In experiments on Si (Fd-3m), the defect level above the valence band is 0.26 eV (for Ti, acceptor). When Ti at a substitutional site (Ti_Si) in diamond cubic Si (lowest-energy configuration for each charge state) is calculated with DD-r2SCAN, the (0/−) charge transition level above the VBM is 0.97 eV, the pressure derivative of the (0/-1) level position above the valence-band maximum is 2 meV/GPa and the shift per unit pressure of the (0/-1) trap depth measured from the conduction band edge, EC − ET is -19 meV/GPa. We ran HSE06 ΔSCF on r2SCAN geometries on an O atom (neighbours Zn at 1.94 Å (which has 5 O), In at 2.04 Å (6 O), In at 2.18 Å (4 O); 3.98 Å from the defect) at an O vacancy (charge 0; the missing O was bonded to 2 In, 1 Ga and 1 Zn; nearest metals Ga at 1.6 Å, In at 1.8 Å, Zn at 2.3 Å, In at 2.7 Å and In at 3.5 Å) in amorphous mixed oxide of indium, gallium and zinc in the atomic proportions 5:1:6 (remark: not checked against measurements; a learned potential made the glass) and found that its XPS chemical shift ΔEb of the O 1s level relative to its mean in the defect-free film is -0.35 eV. We ran rev-vdW-DF2 on CCOH adsorbed on Ru(0001) (remark: this method missed its lab check) and found that its formation energy referenced to gas-phase CH4, H2O and H2 is 2.47 eV. We ran harmonic transition-state theory on r2SCAN+rVV10//rev-vdW-DF2 on the step from cyclo[CCCH(O)CHCHCH]* and O* (initial state) to cyclo[CCCCH(O)CHCH]* and OH* (final state) on the Mo(321) facet (remark: the same calculation in rev-vdW-DF2 missed its lab check on barriers) and found that its log10 k_fwd (s⁻¹ per site, unit coverages) at 200 °C is -6.9, its log10 k_fwd (s⁻¹ per site, unit coverages) at 300 °C is -3.4, its log10 k_fwd (s⁻¹ per site, unit coverages) at 400 °C is -1.0 and its lg(k_rev/s⁻¹) at 300 °C, site-normalised, unit coverages is 2.6.